{"formula": "Ba2Ir2CuRhB4", "sg": "C222, no. 21", "xc": "DFT (r2SCAN)", "lowest optical phonon at the zone centre (negative if imaginary) [cm⁻¹]": 74.88}